{"formula": "YWB4", "sg": "Pbam", "xc": "HSE06", "calculated least direct gap [eV]": 0.55, "calculated band gap with spin-orbit coupling [eV]": 0.43}
{"formula": "TaMgLaCaO6", "sg": "Pc", "xc": "r²SCAN", "calculated least direct gap [eV]": 4.72}
{"formula": "TaAcO4", "sg": "Cmc21", "xc": "r²SCAN", "shear modulus [GPa]": 72, "Young's modulus [GPa]": 186}
{"formula": "CaTbGe3", "sg": "P21/m", "case": "(001) surface", "xc": "r²SCAN", "surface energy [J/m²]": 0.50}
{"formula": "(100)-oriented eta-Fe6W6C surface", "xc": "r²SCAN", "work function [eV]": 4.23}
{"formula": "Mg17Rb2Te18", "sg": "Cmm2", "xc": "HSE06", "calculated band gap [eV]": 0.21}
{"formula": "Hf4Sn2N3", "sg": "C2/m", "xc": "r²SCAN", "energy of formation [eV per atom]": -1.28}
{"formula": "body-centered cubic elemental silver", "xc": "r2SCAN+rVV10", "energy of formation [eV per atom]": 0.04}
{"formula": "AlPt5Zr", "sg": "Cmmm", "xc": "r²SCAN", "energy of formation [eV per atom]": -0.98}
{"formula": "(102)-oriented WScC2 surface", "sg": "Pnma", "xc": "r²SCAN", "work function [eV]": 3.90}
{"formula": "monoclinic yttrium oxyhydroxide", "xc": "a learned potential, on slabs that it relaxed and DFT didn't", "mean surface energy of the equilibrium shape, from slabs that a learned potential relaxed and DFT didn't [J/m²]": 0.72, "share of the equilibrium shape on its main form of face, from slabs that a learned potential relaxed and DFT didn't [%]": 33, "flatness of the equilibrium shape, from slabs that a learned potential relaxed and DFT didn't": 1.8, "elongation of the equilibrium shape, from slabs that a learned potential relaxed and DFT didn't": 1.16, "sphericity of the equilibrium shape, from slabs that a learned potential relaxed and DFT didn't": 0.84}
{"formula": "CaSrN", "sg": "R-3m", "xc": "vdW-DF-cx", "volume [Å³ per atom]": 25.8}
{"formula": "Cd2Tl6Br3Cl7", "sg": "Cm", "xc": "r2SCAN+rVV10", "energy of formation [eV per atom]": -1.18}
{"formula": "PtSr2GeO6", "sg": "Fm-3m", "xc": "r²SCAN", "volume [Å³ per atom]": 11.8}
{"formula": "Y2LaS4", "sg": "R-3m", "xc": "r2SCAN+rVV10", "calculated band gap [eV]": 0.00}
{"formula": "gurimite (barium orthovanadate)", "xc": "r2SCAN+U", "net moment [μB per atom]": 0.00}
{"formula": "YBe2AlB12", "sg": "C2/c", "xc": "r²SCAN", "density [g/cm³]": 3.28, "energy above competing phases [meV/atom]": 87, "cohesive energy [eV/atom]": 5.78, "states at Fermi level [per eV per atom]": 0.04}
{"formula": "Cd2HgK2Te4", "sg": "Ibam", "xc": "r²SCAN", "energy of formation [eV per atom]": -0.73}
{"formula": "VPtKS4", "sg": "P42/mnm", "xc": "r2SCAN+rVV10", "volume [Å³ per atom]": 25.4}
{"formula": "InCd8Au2La", "sg": "I41/amd", "xc": "r²SCAN", "net moment [μB per atom]": 0.00}
{"formula": "AuNi5B4", "sg": "C2/m", "xc": "PBEsol", "bulk modulus [GPa]": 248}
{"formula": "WLaCaLiO6", "sg": "P21", "xc": "r2SCAN+U, scaled to measurement", "energy of Mn²⁺'s emission from r2SCAN+U [eV]": 1.82}
{"formula": "PbSrSeS", "sg": "P4/mmm", "xc": "r2SCAN+rVV10", "shear modulus [GPa]": 30, "Young's modulus [GPa]": 76}
{"formula": "Pd4MgCaNa4", "sg": "Cmmm", "xc": "r²SCAN", "calculated band gap [eV]": 0.00}
{"formula": "Al3In4N7", "sg": "P3", "xc": "r2SCAN+rVV10", "density [g/cm³]": 5.82, "energy above competing phases [meV/atom]": 28, "cohesive energy [eV/atom]": 4.73}
{"formula": "Ba2ZnO2Te", "sg": "P4/mbm", "xc": "r²SCAN", "net moment [μB per atom]": 0.00}
{"formula": "Zn3MgTeS3", "sg": "Cmc21", "xc": "HSE06", "calculated least direct gap [eV]": 2.99, "calculated band gap with spin-orbit coupling [eV]": 2.88}
{"formula": "Hf3V2N6", "sg": "R-3m", "xc": "PBEsol", "calculated band gap [eV]": 0.00}
{"formula": "(01-15)-oriented Bi4CuNiMg2Dy2 surface", "sg": "R3m", "case": "spin-paired calculation", "xc": "r2SCAN+rVV10", "surface energy [J/m²]": 0.94}
{"formula": "ScPbS2", "sg": "R-3m", "xc": "r²SCAN", "volume [Å³ per atom]": 25.0}
{"formula": "SnCo4Sb12", "sg": "Im-3", "case": "hydrogen at an interstitial site (H_i)", "xc": "r²SCAN", "binding energy of one added H atom [eV]": -0.67, "volume that one added H atom takes up [Å³]": 4.2, "change of the cell's net moment with one H atom added [μB]": 0.00}
{"formula": "(11-20)-oriented SnPt2Y surface", "sg": "P63/mmc", "xc": "r²SCAN", "work function [eV]": 4.10}